{"formula": "gaseous ReO2F2", "case": "name: difluorodioxorhenium", "xc": "ωB97M-V without VV10//ωB97X-D3(BJ)", "dipole moment [D]": 0.43}
{"formula": "fluorine-doped silicate glass (SiOF) with 7 at% F (Si36F8O68 supercell)", "case": "reaction Si-O + HF → Si-F + H-O of one molecule with one Si-O bond, site selected as typical, Si–O distance 1.63 Å, first shell of 4 O for the attacked Si and 2 Si for the leaving O, Si–O–Si = 130°", "xc": "rev-vdW-DF2 on r²SCAN+rVV10 geometries", "remark": "not checked against measurements; the glass is a bond-switching model", "energy of the molecule beside the bond before it reacts (relative to the free gas and the empty glass) [eV]": 0.17}